## the gas-phase reaction AsH2(SiMe3) → AsH2 + SiMe3
a collision-limit estimate on CCSD(T)//PBE0-D3(BJ) results
remark: not checked against measurements
log10 of an upper bound on the high-pressure rate constant in s⁻¹ (200 °C): -13.9
log10 of an upper bound on the high-pressure rate constant in s⁻¹ (300 °C): -8.3
log10 of an upper bound on the high-pressure rate constant in s⁻¹ (400 °C): -4.5

## gas-phase reaction Ni(dmae)2 → Ni(dmae) + dmae, dmae: 2-dimethylaminoethoxo
a collision-limit estimate on r²SCAN-D4//PBE0-D3(BJ) results
remark: not checked against measurements; a ground state's spin is unsure
log10 of an upper bound on the high-pressure rate constant in s⁻¹ (200 °C): -24.7
log10 of an upper bound on the high-pressure rate constant in s⁻¹ (300 °C): -16.5
log10 of an upper bound on the high-pressure rate constant in s⁻¹ (400 °C): -10.7

## the gas-phase reaction Sr(acnac)2 → Sr(acnac) + acnac, acnac: 4-methylamino-3-penten-2-onato
a collision-limit estimate on CCSD(T)//PBE0-D3(BJ) results
remark: not checked against measurements
log10 of an upper bound on the high-pressure rate constant in s⁻¹ (200 °C): -28.7
log10 of an upper bound on the high-pressure rate constant in s⁻¹ (300 °C): -20.2
log10 of an upper bound on the high-pressure rate constant in s⁻¹ (400 °C): -14.2

## gas-phase reaction Bi(SiMe3)Cl2 → BiCl2 + SiMe3
a collision-limit estimate on CCSD(T)//PBE0-D3(BJ) results
remark: not checked against measurements
log10 of an upper bound on the high-pressure rate constant in s⁻¹ (200 °C): -6.2
log10 of an upper bound on the high-pressure rate constant in s⁻¹ (300 °C): -1.8
log10 of an upper bound on the high-pressure rate constant in s⁻¹ (400 °C): 1.3